Task: estimate the LDA result for La2Ru2SiGe (space group Imma, No. 74) (remark: doubtful: it includes the strain energy of another functional's geometry).
Answer: energy of formation -0.72 eV/atom

Q: What does HSE06 give for Sr2AuBiO6 (space group C2/m, No. 12) (remark: doubtful: it includes the strain energy of another functional's geometry)?
A: The energy of formation is -1.57 eV/atom.

Task: estimate the BEEF-vdW result for CdGe2As2 (space group R-3m, No. 166).
Answer: energy of formation 0.05 eV/atom

Q: What does PET-OMat-S (machine-learned potential) give for Al3AsSb2 (space group P6_3mc, No. 186)?
A: The energy of formation is -0.22 eV/atom.

Task: estimate the rVV10 result for InGa3Te10 (space group Cm).
Answer: energy of formation -0.20 eV/atom

Task: estimate the rev-vdW-DF2 result for La4IrZn3 (space group P4/mmm, No. 123) (remark: doubtful: it includes the strain energy of another functional's geometry).
Answer: energy of formation -0.38 eV/atom

Q: What does r2SCAN give for VSiGe (space group P3_212, No. 153)?
A: The energy of formation is -0.26 eV/atom.

Q: What does HSE06 give for Rb2NaKH4 (space group Cmmm, No. 65)?
A: The energy of formation is -0.15 eV/atom.

Task: estimate the RPA@r2SCAN result for V2Ru3 (space group I4/mmm, No. 139).
Answer: energy of formation -0.17 eV/atom

Q: What does r2SCAN give for Cs2Al2Sb2S (space group C2/m, No. 12)?
A: The energy of formation is -0.82 eV/atom.

Task: estimate the vdW-DF2 result for Sr2TeI2 (space group P-3m1, No. 164).
Answer: energy of formation -2.00 eV/atom

Q: What does r2SCAN+SOC give for InAl2Ga2As5 (space group Imm2, No. 44)?
A: The energy of formation is -0.51 eV/atom.

Q: What does r2SCAN give for LiSnH (space group P2_1/m, No. 11)?
A: The energy of formation is -0.15 eV/atom.

Q: What does r2SCAN give for Rb2AgRhF6 (space group Fm-3m)?
A: The energy of formation is -2.27 eV/atom.

Q: What does AM05 give for Y3In2Al (space group P4/mmm, No. 123)?
A: The energy of formation is -0.50 eV/atom.

Q: What does r2SCAN give for Ca6Pd2SbAu3 (space group Immm, No. 71)?
A: The energy of formation is -0.82 eV/atom.